Q: What does a mean-field microkinetic model on rev-vdW-DF2 (worse than guessing on published processes) give for thermal ALD of Ru on Ru(0001) using RuO₄ and (CH₃)₃CNH₂ (doses: 10 Pa for 2 s then 100 Pa for 10 s, with 5 s purges) (remark: this model missed its lab check; no growth of Ru, with solid RuO2 favoured; that may be false, as this functional puts deposition too far uphill)?
A: The net growth per cycle (GPC) of Ru at 100 °C is 0.00 atoms/nm², the net growth per cycle (GPC) of Ru at 200 °C is 0.00 atoms/nm², the net growth per cycle (GPC) of Ru at 300 °C is 0.00 atoms/nm² and the net growth per cycle (GPC) of Ru at 400 °C is 0.00 atoms/nm².